Simulation summary

Within r²SCAN, Ti3WCo2 [P4/mmm] is found to have an a of 3.040 Å and a c-axis length of 9.053 Å.

Within r²SCAN, Ti substituting for V (site 2 of 3) in V7Ir [I4/mmm] (1 in 28) is found to have an a of 4.217 Å, a c-axis length of 11.96 Å, an avg. dopant–NN distance (8 neighbors) of 2.612 Å and a relative change in volume per atom of 0.752 %.

Zn substituting for Al (site 1 of 2) in GaAl4N2P3 [I-4m2] (1 in 20) was studied in r²SCAN, where its a equals 3.560 Å, its c-axis length equals 24.90 Å, its avg. dopant–NN distance (2 neighbors) equals 2.194 Å and its relative change in volume per atom equals 0.165 %.

Within r²SCAN, MgSc3In2 [P4/mmm] is found to have an a of 3.572 Å, a c-axis length of 10.55 Å, a theoretical density of 4.796 g/cm³, an average distance from each atom to its closest neighbor of 3.066 Å and a smallest interatomic separation of 3.055 Å.